Q: What does r2SCAN give for the (010) surface of Rb3ReO5 [P21/c]?
A: The ionization potential is 3.9 eV.

Task: estimate the r2SCAN result for a (11-24) slab of hexagonal NiMoN₂ [P6₃/mmc, #194].
Answer: ionization potential 4.5 eV

Q: What does r2SCAN give for the (121) surface of Li2MgNiO4 [P2/c] (no spin)?
A: The ionization potential is 5.7 eV.

Q: What does r2SCAN+rVV10 give for a (0 0 1) slab of monoclinic RhIrSe₃ [P2₁/c, #14]?
A: The ionization potential is 5.0 eV.